First-principles data

With LAK with a full core hole on r²SCAN geometries, we obtain for an O atom (neighbours Ga at 1.87 Å (which has 5 O), Zn at 1.93 Å (5 O), In at 2.09 Å (5 O)) in amorphous phase of In-Ga-Zn-O with 3:2:1 cation stoichiometry (defect-free, melt-quenched sample 6, broadened by 1 eV, energy scale aligned to the experimental peak of ZnO) (remark: not checked against measurements; a learned potential made the glass) an O K-edge absorption cross section at the 1st of 3 peaks of 0.92 Mb, an O K-edge XAS peak cross-section (peak 2 of 3) of 0.86 Mb and an O K-edge XAS peak height (absolute cross section, 3rd of 3 peaks) of 0.42 Mb.